DFT results

Calculations on Pt₂CuZn intermetallic (space group No. 166) with r2SCAN yield a density of states within about 0.4 eV of the Fermi energy of 0.451 states/eV per atom.